Relaxed structures from a DFT study of an O vacancy near the interface of amorphous HfO2 on amorphous In3GaZn2O8

They can include metastable forms and reference structures, such as a clean host or a free molecule. Learned potentials proposed many of the starting structures, and made any amorphous part.

A reaction's end (Ga10H2Hf40In30O159Zn20), relaxed in r2SCAN:
261
Lattice="11 0 0 0 11 0 0 0 26.6804" pbc="T T T"
In 1.702 9.209 0.244
O 9.985 5.194 0.421
O 4.212 5.701 0.375
O 5.103 10.951 0.512
Ga 0.653 4.186 0.729
O 3.429 8.198 0.777
In 9.625 1.78 0.979
O 0.363 7.648 1.079
Zn 5.054 1.798 1.16
O 6.914 5.289 1.443
Zn 6.912 7.366 1.391
O 7.416 9.628 1.468
O 8.831 7.322 1.604
H 3.21 3.776 1.844
In 9.606 9.337 1.778
O 0.613 2.626 1.893
In 4.884 9.41 1.909
O 0.713 10.11 1.911
H 2.659 4.263 1.982
In 1.853 0.896 2.077
In 8.851 5.212 2.244
Ga 0.835 6.179 2.178
In 3.772 6.382 2.226
Zn 7.229 0.369 2.287
O 9.259 0.345 2.49
O 6.471 2.211 2.529
Zn 5.969 4.042 2.507
O 3.643 1.902 2.594
O 9.16 3.161 2.749
O 5.427 7.529 2.798
O 3.117 10.185 2.963
O 2.108 7.017 3.276
O 10.533 5.818 3.504
O 5.835 10.568 3.528
O 4.665 4.862 3.639
In 1.522 8.981 3.633
Zn 4.215 0.483 3.935
In 0.06 3.465 3.917
O 10.293 9.026 3.875
Zn 7.814 2.389 3.972
Zn 3.508 3.217 4.054
O 0.749 1.286 4.229
O 7.935 5.571 4.221
In 10.017 0.086 4.492
In 9.307 7.29 4.615
In 5.859 6.538 4.697
O 1.928 3.958 4.811
O 7.358 8.043 4.917
O 8.065 0.646 4.952
In 6.713 9.896 5.324
O 3.558 1.513 5.421
O 9.887 3.673 5.624
O 7.114 3.079 5.673
O 3.916 6.965 5.659
O 1.842 9.193 5.684
Ga 8.165 4.621 5.847
In 1.54 1.232 6.212
In 2.647 5.354 6.205
O 4.724 9.827 6.213
O 6.387 5.489 6.398
O 10.707 0.056 6.501
O 9.941 7.913 6.509
Ga 3.392 8.525 6.493
Ga 4.294 0.511 6.879
Zn 5.568 3.634 6.898
Zn 0.349 9.168 6.947
In 7.666 1.416 6.956
O 7.453 10.353 7.221
O 5.603 1.625 7.425
O 8.868 5.316 7.442
O 3.859 4.276 7.471
O 1.054 5.582 7.463
In 10.626 4.013 7.665
O 2.739 0.318 7.794
O 0.886 2.293 7.922
Ga 9.172 7.07 7.913
O 9.112 2.333 8.071
Zn 6.409 6.08 8.197
O 2.894 8.139 8.235
In 10.348 0.588 8.56
O 7.572 7.578 8.742
O 6.359 4.097 8.824
O 0.526 9.772 8.829
Zn 1.499 6.77 8.968
In 7.05 9.698 9.119
O 10.43 7.043 9.273
Zn 5.444 1.345 9.447
Zn 2.126 2.002 9.38
In 4.324 4.494 9.542
In 2.672 9.835 9.488
O 4.976 10.413 9.582
O 7.314 1.195 9.702
In 8.055 3.364 9.743
O 9.087 10.048 9.728
O 10.075 4.257 9.793
O 5.296 6.455 9.827
O 3.998 2.473 9.875
O 2.667 5.675 10.227
Ga 10.538 8.814 10.244
O 10.464 1.23 10.512
O 2.327 0.486 10.702
O 1.356 8.04 10.689
Ga 9.82 5.929 10.768
In 7.032 7.082 11.017
In 3.78 7.221 11.11
O 1.669 2.99 11.192
O 8.029 5.276 11.161
O 6.651 9.115 11.169
In 8.57 0.581 11.261
O 9.183 7.684 11.329
In 10.62 3.058 11.607
O 3.554 9.185 11.585
Ga 5.157 10.157 11.569
O 8.508 2.71 11.762
Zn 0.797 0.41 11.854
In 3.575 1.953 11.934
O 4.067 4.104 12.091
In 2.043 4.822 12.111
O 10.83 9.717 12.065
O 5.442 0.921 12.221
O 10.884 5.265 12.172
O 5.413 6.792 12.544
In 1.365 8.372 12.777
Zn 8.052 4.231 12.899
In 9.153 8.818 13.103
O 8.092 10.723 13.052
O 10.816 1.524 13.151
O 2.609 6.623 13.176
Ga 4.992 5.133 13.269
O 2.594 1.01 13.548
O 5.215 9.889 13.679
O 6.402 4.118 13.801
O 10.728 7.528 13.865
O 1.225 3.948 13.956
Zn 5.88 8.08 13.996
O 7.734 7.723 14.064
Hf 6.36 0.458 14.235
Zn 3.381 10.4 14.346
O 9.205 4.61 14.406
Hf 10.976 5.614 14.381
Zn 9.77 0.735 14.679
Hf 1.176 2.05 14.7
O 2.251 8.797 14.668
O 4.312 5.329 15
O 5.185 1.956 15.094
O 8.071 0.469 15.409
Hf 3.138 7.028 15.356
O 0.475 10.965 15.381
Zn 8.276 6.745 15.577
O 10.423 2.446 15.666
O 4.9 8.011 15.677
Hf 5.809 3.927 15.779
O 1.483 5.95 15.834
O 2.446 2.407 16.238
O 5.849 10.804 16.194
O 9.992 5.984 16.252
O 3.103 10.758 16.294
O 7.473 2.835 16.381
Hf 9.249 3.891 16.432
O 6.93 5.49 16.383
Hf 1.354 9.775 16.691
Hf 4.333 1.239 16.87
O 7.635 7.974 17.058
Hf 5.806 8.97 17.218
Hf 7.78 0.951 17.338
O 4.649 3.426 17.348
O 2.5 7.875 17.291
O 10.788 8.325 17.378
O 0.124 4.141 17.593
Hf 0.628 6.45 17.661
O 9.47 10.725 17.676
Hf 2.008 3.347 17.927
O 8.611 4.688 18.209
O 5.941 1.312 18.345
O 9.223 2.119 18.265
Hf 9.032 8.846 18.349
Hf 7.069 6.059 18.357
O 5.291 7.434 18.44
O 4.482 9.946 18.532
O 7.214 10.058 18.532
O 1.272 10.712 18.484
O 3.349 1.909 18.693
O 2.166 5.222 18.717
O 0.88 2.177 19.141
Hf 10.466 0.609 19.256
O 5.941 4.869 19.335
Hf 10.029 3.721 19.447
Hf 3.573 8.195 19.368
Hf 5.235 3.044 19.468
O 10.655 5.908 19.502
O 8.33 7.229 19.514
O 1.459 7.765 19.735
O 9.994 9.533 20.004
Hf 5.883 10.74 20.049
Hf 2.479 0.72 20.122
O 6.807 2.522 20.55
Hf 1.494 5.823 20.636
O 9.809 1.992 20.731
O 8.68 4.544 20.724
O 3.592 6.626 20.653
O 2.703 9.747 20.736
O 4.5 1.069 20.76
O 5.072 9.083 20.937
O 0.615 0.223 21.027
O 4.225 3.718 21.131
O 0.459 4.041 21.051
Hf 9.261 6.375 21.176
Hf 0.678 9.118 21.196
O 7.33 10.707 21.381
O 2.266 1.96 21.759
O 0.074 7.022 21.876
Hf 0.281 2.209 22.134
Hf 7.498 3.548 22.06
O 8.005 7.643 22.122
Hf 4.339 5.51 22.203
O 6.339 5.227 22.379
O 2.223 5.671 22.529
Hf 3.893 9.158 22.611
Hf 4.128 2.183 22.672
Hf 8.168 9.569 22.679
O 1.949 8.6 22.816
O 10.191 9.426 22.799
O 8.749 5.332 23.107
O 4.126 0.061 23.153
O 6.167 2.404 23.278
O 8.89 2.629 23.332
O 4.783 7.374 23.287
O 3.982 4.074 23.62
O 0.562 0.715 23.759
Hf 7.124 6.646 23.784
Hf 1.316 6.911 23.811
O 0.4 3.305 23.858
O 7.134 8.734 24.237
O 8.581 10.94 24.264
O 3.209 1.901 24.626
Hf 7.51 1.732 24.695
Hf 9.685 4.249 24.651
Hf 10.475 10.261 24.703
O 10.828 6.002 24.792
O 6.091 0.251 24.93
O 3.712 9.207 24.9
O 5.652 5.781 25.047
O 2.737 6.311 25.058
O 0.57 8.54 25.226
Hf 4.096 0.142 25.292
Hf 1.145 1.887 25.323
O 8.249 6.441 25.43
O 7.952 3.548 25.511
Hf 3.771 4.275 25.597
Hf 4.402 7.364 25.642
Hf 7.219 9.917 26.076
O 10.546 2.976 26.178
O 9.228 9.166 26.199
O 10.875 0.48 26.259
O 2.032 3.604 26.281
Zn 6.643 4.663 26.327
Hf 9.924 7.126 26.293
O 5.171 3.136 26.469
O 2.404 0.328 26.58
O 5.978 8.287 26.599
O 7.916 0.956 26.654

A reaction's end (Ga10H2Hf40In30O159Zn20), relaxed in r2SCAN:
261
Lattice="11 0 0 0 11 0 0 0 26.6804" pbc="T T T"
In 1.68 9.299 0.249
O 4.194 5.7 0.397
O 5.095 10.924 0.5
Ga 0.656 4.148 0.584
O 10.185 5.314 0.651
O 3.383 8.231 0.749
In 9.566 1.808 0.953
Zn 5.075 1.797 1.093
H 1.547 5.548 1.12
O 0.244 7.858 1.077
O 6.941 5.258 1.449
Zn 6.879 7.372 1.447
O 7.432 9.624 1.471
O 8.804 7.315 1.634
In 9.612 9.358 1.773
O 0.654 2.83 1.923
In 4.807 9.411 1.943
O 0.722 10.228 1.931
In 1.838 1.01 2.094
Ga 0.749 6.493 2.198
Zn 7.228 0.321 2.348
In 8.854 5.223 2.302
In 3.742 6.257 2.314
O 9.259 0.37 2.476
O 3.624 2.063 2.485
O 6.444 2.143 2.54
Zn 6.025 3.988 2.518
H 2.604 4.746 2.624
O 9.126 3.154 2.743
O 5.362 7.527 2.799
O 3.137 10.352 2.945
O 2.096 7.236 3.207
O 10.656 5.742 3.468
Zn 3.258 3.599 3.625
O 5.809 10.564 3.553
O 4.874 4.867 3.728
In 1.576 9.17 3.684
Zn 4.303 0.721 3.833
In 0.053 3.495 3.938
O 10.308 9.043 3.871
Zn 7.801 2.372 3.986
O 0.745 1.307 4.149
O 8.057 5.626 4.279
In 10.03 0.117 4.495
In 5.87 6.542 4.726
In 9.31 7.348 4.655
O 7.342 8.066 4.886
O 8.07 0.634 4.951
O 1.921 3.69 5.058
O 3.593 1.371 5.448
In 6.682 9.902 5.355
O 9.9 3.681 5.642
O 7.148 3.072 5.693
O 3.896 6.871 5.679
O 1.888 9.14 5.725
Ga 8.184 4.622 5.885
In 1.615 1.47 6.141
In 2.686 5.24 6.295
O 4.768 9.708 6.34
O 6.42 5.477 6.413
O 10.811 0.129 6.466
O 9.961 7.954 6.531
Ga 3.409 8.433 6.534
Ga 4.279 0.421 6.892
Zn 5.584 3.583 6.898
Zn 0.385 9.226 6.941
In 7.688 1.394 6.979
O 7.521 10.325 7.218
O 5.619 1.556 7.406
O 8.9 5.335 7.462
O 1.069 5.585 7.481
O 3.903 4.206 7.553
In 10.64 4.027 7.691
O 2.742 0.37 7.859
O 0.915 2.334 7.942
Ga 9.198 7.09 7.931
O 9.141 2.331 8.073
Zn 6.45 6.047 8.216
O 2.929 8.103 8.292
In 10.431 0.617 8.534
O 6.396 4.066 8.83
O 7.592 7.57 8.754
O 0.552 9.771 8.833
Zn 1.512 6.763 8.991
In 7.08 9.688 9.119
Zn 2.205 1.963 9.349
O 10.452 7.041 9.288
Zn 5.47 1.317 9.42
In 2.696 9.847 9.481
In 4.38 4.464 9.61
O 5.004 10.389 9.592
O 7.341 1.173 9.693
O 9.118 10.036 9.727
In 8.082 3.341 9.754
O 10.093 4.255 9.809
O 5.334 6.431 9.836
O 4.049 2.444 9.908
O 2.696 5.664 10.239
Ga 10.559 8.815 10.249
O 10.495 1.221 10.501
O 2.354 0.474 10.727
O 1.37 8.028 10.706
Ga 9.836 5.924 10.784
In 7.054 7.077 11.034
In 3.798 7.234 11.064
In 8.607 0.559 11.247
O 1.704 2.983 11.198
O 8.045 5.266 11.172
O 6.68 9.109 11.18
O 9.2 7.674 11.34
In 10.655 3.046 11.597
O 3.573 9.177 11.597
Ga 5.179 10.146 11.568
O 8.54 2.689 11.764
Zn 0.815 0.395 11.851
In 3.593 1.935 11.946
O 4.097 4.097 12.083
In 2.067 4.815 12.118
O 10.844 9.708 12.074
O 5.466 0.906 12.234
O 10.905 5.258 12.181
O 5.408 6.793 12.538
In 1.374 8.356 12.786
Zn 8.075 4.209 12.897
O 10.835 1.513 13.144
In 9.165 8.809 13.11
O 8.12 10.72 13.052
O 2.596 6.603 13.216
Ga 5.014 5.132 13.26
O 2.615 0.998 13.565
O 5.229 9.873 13.682
O 6.421 4.113 13.794
O 10.735 7.519 13.882
O 1.241 3.934 13.961
Zn 5.886 8.065 13.995
O 7.739 7.704 14.055
Hf 6.373 0.445 14.222
Zn 3.396 10.376 14.343
O 9.218 4.601 14.408
Hf 10.992 5.601 14.383
Zn 9.773 0.724 14.659
Hf 1.183 2.037 14.694
O 2.252 8.784 14.685
O 4.324 5.308 14.992
O 5.194 1.944 15.083
O 8.078 0.455 15.404
Hf 3.141 6.996 15.351
O 0.473 10.949 15.374
Zn 8.286 6.726 15.567
O 10.429 2.433 15.66
O 4.897 7.991 15.671
Hf 5.817 3.91 15.765
O 1.491 5.923 15.854
O 2.453 2.397 16.234
O 5.853 10.788 16.187
O 9.996 5.969 16.259
O 3.107 10.743 16.291
O 7.478 2.819 16.372
Hf 9.253 3.874 16.427
O 6.936 5.473 16.375
Hf 1.358 9.752 16.666
Hf 4.334 1.229 16.85
O 7.63 7.959 17.044
Hf 5.801 8.955 17.208
Hf 7.776 0.933 17.326
O 4.659 3.418 17.34
O 2.505 7.852 17.302
O 10.79 8.309 17.369
O 0.118 4.121 17.599
Hf 0.627 6.437 17.667
O 9.465 10.701 17.662
Hf 1.999 3.33 17.921
O 9.227 2.096 18.249
O 8.602 4.664 18.211
O 5.932 1.293 18.326
Hf 7.057 6.039 18.345
Hf 9.029 8.825 18.332
O 5.287 7.409 18.429
O 4.473 9.921 18.529
O 7.211 10.04 18.524
O 1.278 10.685 18.469
O 3.349 1.897 18.679
O 2.163 5.198 18.726
O 0.881 2.146 19.129
Hf 10.469 0.58 19.233
O 5.947 4.846 19.342
Hf 3.562 8.163 19.346
Hf 5.221 3.022 19.443
Hf 10.018 3.696 19.439
O 10.643 5.886 19.504
O 8.316 7.212 19.5
O 1.44 7.734 19.728
O 9.993 9.504 19.992
Hf 5.883 10.717 20.038
Hf 2.485 0.678 20.087
O 6.804 2.483 20.513
Hf 1.479 5.798 20.639
O 4.499 1.049 20.737
O 9.808 1.953 20.707
O 8.685 4.524 20.735
O 3.576 6.612 20.659
O 2.701 9.708 20.723
O 5.081 9.063 20.927
O 0.62 0.191 21.008
O 0.458 4.005 21.04
O 4.234 3.7 21.126
Hf 9.241 6.372 21.161
Hf 0.674 9.087 21.189
O 7.33 10.701 21.371
O 2.272 1.928 21.719
O 0.053 6.998 21.88
Hf 7.45 3.526 22.013
Hf 0.294 2.157 22.086
O 7.972 7.634 22.11
Hf 4.323 5.492 22.206
O 6.329 5.215 22.379
O 2.203 5.65 22.535
Hf 4.119 2.155 22.649
Hf 3.897 9.119 22.592
Hf 8.154 9.557 22.669
O 1.945 8.563 22.809
O 10.176 9.406 22.794
O 4.142 0.024 23.122
O 8.739 5.36 23.098
O 6.153 2.382 23.253
O 8.864 2.623 23.27
O 4.817 7.349 23.267
O 3.978 4.05 23.619
O 0.564 0.678 23.738
O 0.404 3.259 23.817
Hf 7.083 6.647 23.781
Hf 1.298 6.891 23.824
O 7.138 8.721 24.242
O 8.574 10.951 24.233
Hf 9.677 4.195 24.506
O 3.19 1.847 24.567
Hf 7.488 1.718 24.676
Hf 10.452 10.247 24.69
O 10.819 5.947 24.837
O 6.083 0.234 24.916
O 3.712 9.185 24.875
O 2.736 6.304 25.046
O 5.63 5.765 25.061
O 0.548 8.526 25.221
Hf 4.092 0.114 25.26
Hf 1.162 1.857 25.285
O 8.004 3.532 25.488
O 8.221 6.392 25.463
Hf 3.836 4.284 25.601
Hf 4.37 7.367 25.698
Hf 7.193 9.906 26.091
O 10.848 0.504 26.24
O 10.539 3.017 26.159
O 9.2 9.156 26.175
O 2.092 3.551 26.264
Zn 6.721 4.695 26.307
Hf 9.88 7.118 26.282
O 5.246 3.11 26.388
O 2.389 0.357 26.538
O 7.895 0.959 26.626
O 5.981 8.266 26.605

A reaction's end (Ga10H2Hf40In30O159Zn20), relaxed in HSE06:
261
Lattice="11 0 0 0 11 0 0 0 26.6804" pbc="T T T"
In 1.693 9.194 0.249
O 9.993 5.21 0.448
O 4.193 5.743 0.382
O 5.087 10.971 0.527
Ga 0.649 4.175 0.746
O 3.439 8.234 0.767
In 9.632 1.781 0.976
O 0.379 7.635 1.064
Zn 5.051 1.81 1.174
O 6.94 5.312 1.444
Zn 6.913 7.389 1.399
O 7.423 9.648 1.463
O 8.838 7.351 1.598
H 3.232 3.811 1.811
In 9.599 9.357 1.778
O 0.619 2.594 1.892
In 4.869 9.432 1.913
O 0.703 10.105 1.903
In 1.861 0.882 2.032
H 2.659 4.265 1.974
Ga 0.821 6.182 2.195
In 3.779 6.411 2.232
Zn 7.223 0.374 2.304
In 8.863 5.234 2.26
O 9.259 0.362 2.491
O 6.477 2.228 2.535
Zn 5.968 4.062 2.472
O 3.622 1.901 2.595
O 9.181 3.184 2.754
O 5.42 7.558 2.802
O 3.093 10.192 2.956
O 2.11 7.05 3.243
O 10.513 5.877 3.515
O 5.814 10.577 3.535
O 4.669 4.885 3.61
In 1.507 8.991 3.628
Zn 4.182 0.488 3.94
In 0.066 3.448 3.925
O 10.281 9.051 3.875
Zn 7.824 2.402 3.97
Zn 3.475 3.243 4.008
O 7.937 5.591 4.228
O 0.719 1.306 4.27
In 10.008 0.098 4.496
In 9.291 7.318 4.616
In 5.854 6.543 4.698
O 1.927 4.024 4.767
O 8.059 0.641 4.949
O 7.341 8.056 4.911
In 6.693 9.9 5.323
O 3.521 1.499 5.436
O 9.9 3.695 5.621
O 7.134 3.083 5.679
O 3.903 6.959 5.663
O 1.831 9.188 5.67
Ga 8.174 4.629 5.842
In 1.524 1.188 6.233
In 2.642 5.348 6.217
O 4.707 9.829 6.204
O 6.39 5.495 6.387
O 10.69 0.038 6.508
O 9.934 7.891 6.509
Ga 3.379 8.525 6.484
Ga 4.282 0.508 6.881
In 7.659 1.413 6.945
Zn 5.583 3.639 6.906
Zn 0.336 9.159 6.945
O 7.418 10.362 7.217
O 5.599 1.623 7.408
O 8.868 5.302 7.444
O 3.873 4.297 7.469
O 1.062 5.55 7.482
In 10.622 3.996 7.662
O 2.738 0.301 7.806
O 0.88 2.277 7.917
Ga 9.176 7.049 7.915
O 9.11 2.305 8.057
Zn 6.413 6.067 8.195
O 2.871 8.149 8.221
In 10.335 0.576 8.565
O 7.574 7.569 8.731
O 6.364 4.093 8.832
O 0.507 9.766 8.835
Zn 1.504 6.758 8.982
In 7.054 9.676 9.108
O 10.423 7.029 9.278
Zn 5.449 1.346 9.434
Zn 2.125 1.986 9.381
In 4.323 4.49 9.531
In 2.656 9.816 9.494
O 5.013 10.416 9.565
O 7.319 1.239 9.721
In 8.059 3.354 9.738
O 9.07 10.051 9.729
O 10.061 4.24 9.784
O 5.294 6.437 9.833
O 3.999 2.48 9.877
O 2.684 5.671 10.243
Ga 10.527 8.807 10.247
O 10.453 1.216 10.512
O 2.328 0.469 10.702
O 1.338 8.04 10.693
Ga 9.814 5.915 10.768
In 7.025 7.064 11.002
In 3.798 7.194 11.139
O 1.663 2.98 11.185
O 8.029 5.276 11.161
O 6.645 9.085 11.15
In 8.559 0.59 11.257
O 9.175 7.675 11.32
O 3.578 9.163 11.524
Ga 5.166 10.147 11.541
In 10.623 3.043 11.595
Zn 0.788 0.397 11.85
O 8.527 2.714 11.758
In 3.575 1.942 11.924
O 4.052 4.082 12.115
In 2.044 4.802 12.107
O 10.822 9.7 12.071
O 5.429 0.902 12.212
O 10.887 5.244 12.158
O 5.425 6.766 12.55
In 1.334 8.331 12.772
Zn 8.043 4.217 12.9
O 8.079 10.713 13.029
In 9.139 8.809 13.082
O 10.829 1.525 13.152
O 2.619 6.612 13.151
Ga 4.979 5.116 13.28
O 2.607 1.017 13.541
O 5.21 9.882 13.671
O 6.393 4.108 13.805
O 10.71 7.501 13.845
O 1.231 3.944 13.946
Zn 5.88 8.074 13.99
O 7.741 7.764 14.097
Hf 6.362 0.444 14.225
Zn 3.374 10.392 14.34
O 9.199 4.603 14.409
Hf 10.969 5.591 14.369
O 2.244 8.787 14.634
Zn 9.787 0.75 14.701
Hf 1.19 2.044 14.692
O 4.317 5.33 15.01
O 5.201 1.945 15.099
O 8.072 0.479 15.395
Hf 3.13 7.03 15.352
O 0.492 10.973 15.393
Zn 8.279 6.749 15.585
O 10.443 2.461 15.661
O 4.893 8.007 15.676
Hf 5.817 3.922 15.783
O 1.478 5.942 15.813
O 2.452 2.401 16.241
O 9.999 5.974 16.243
O 5.864 10.8 16.198
O 3.113 10.748 16.292
O 7.479 2.832 16.39
Hf 9.252 3.887 16.438
O 6.94 5.481 16.39
Hf 1.364 9.773 16.701
Hf 4.338 1.24 16.868
O 7.633 7.962 17.08
Hf 5.803 8.963 17.216
Hf 7.776 0.946 17.329
O 4.662 3.405 17.344
O 2.47 7.869 17.256
O 10.78 8.321 17.387
O 0.125 4.141 17.598
Hf 0.627 6.444 17.64
O 9.457 10.724 17.684
Hf 2.005 3.344 17.923
O 8.624 4.694 18.211
O 9.232 2.118 18.256
O 5.943 1.303 18.352
Hf 7.076 6.056 18.361
O 5.295 7.434 18.445
Hf 9.031 8.845 18.361
O 4.487 9.935 18.533
O 7.208 10.052 18.532
O 1.271 10.716 18.485
O 3.353 1.917 18.696
O 2.161 5.22 18.706
O 0.886 2.177 19.142
Hf 10.469 0.613 19.253
O 5.946 4.856 19.317
Hf 10.034 3.723 19.448
Hf 3.607 8.194 19.415
Hf 5.24 3.037 19.474
O 10.668 5.919 19.503
O 8.335 7.228 19.525
O 1.494 7.775 19.754
O 10.005 9.54 20.005
Hf 5.874 10.732 20.04
Hf 2.477 0.731 20.124
O 6.807 2.522 20.558
Hf 1.502 5.831 20.629
O 9.819 1.996 20.724
O 8.684 4.546 20.725
O 3.602 6.599 20.657
O 4.499 1.065 20.759
O 2.702 9.765 20.753
O 5.048 9.066 20.928
O 0.618 0.234 21.022
O 0.46 4.046 21.047
O 4.25 3.715 21.152
Hf 9.272 6.373 21.175
Hf 0.687 9.126 21.198
O 7.308 10.674 21.381
O 2.273 1.966 21.761
O 0.084 7.029 21.874
Hf 0.288 2.215 22.125
Hf 7.494 3.558 22.06
O 8.023 7.64 22.132
Hf 4.336 5.508 22.228
O 6.341 5.237 22.39
O 2.221 5.674 22.529
Hf 3.89 9.168 22.626
Hf 4.134 2.184 22.681
Hf 8.176 9.566 22.68
O 1.954 8.6 22.819
O 10.199 9.434 22.801
O 8.751 5.332 23.1
O 4.139 0.069 23.162
O 6.172 2.408 23.284
O 8.883 2.64 23.33
O 4.789 7.384 23.284
O 3.983 4.069 23.64
O 0.561 0.726 23.754
Hf 7.131 6.648 23.784
Hf 1.315 6.913 23.809
O 0.389 3.304 23.858
O 7.154 8.732 24.239
O 8.585 10.937 24.259
O 3.207 1.892 24.637
Hf 7.519 1.732 24.69
Hf 9.676 4.26 24.65
Hf 10.484 10.271 24.702
O 10.834 6.006 24.8
O 6.096 0.258 24.949
O 3.724 9.214 24.884
O 2.751 6.324 25.047
O 5.65 5.8 25.055
O 0.579 8.553 25.224
Hf 4.098 0.143 25.299
Hf 1.14 1.909 25.311
O 8.263 6.419 25.422
O 7.95 3.548 25.505
Hf 3.765 4.31 25.613
Hf 4.408 7.385 25.647
Hf 7.238 9.925 26.075
O 10.876 0.505 26.245
O 10.543 2.996 26.188
O 9.244 9.173 26.201
O 2.028 3.616 26.283
Zn 6.661 4.685 26.324
Hf 9.926 7.125 26.306
O 5.15 3.193 26.527
O 2.397 0.304 26.58
O 7.936 0.964 26.643
O 5.987 8.307 26.595
